## a-InGaZnO₄, O atom (of a hydroxyl; neighbours Ga at 1.88 Å (which has 4 O), Zn at 2.28 Å (5 O), In at 2.31 Å (3 O); H at 1.021 Å; 1.02 Å from the defect) at interstitial H (charge -1; as a hydroxyl; nearest metals Ga at 2.3 Å, Ga at 2.5 Å, Zn at 2.8 Å, In at 2.9 Å and In at 3.0 Å)
HSE06 on r²SCAN geometries results
remark: such values missed their lab check; a learned potential made the glass; it may ionize in a larger cell; metals trap two of the electrons, and in HSE06 such forms are almost never as stable as charge +1; includes a lasting rearrangement of the glass
nuclear quadrupole coupling constant C_Q of ¹⁷O: -4.00 MHz
electric-field-gradient (EFG) asymmetry η: 0.53